Simulation summary

According to DFT (r2SCAN), La3Mg2Au2Si4 [Immm] has a density of electronic states at εF of 0.40 per eV per atom.
At the DFT (r2SCAN) level, Th2Ga [I4/mcm] shows a density of electronic states at εF of 0.88 per eV per atom.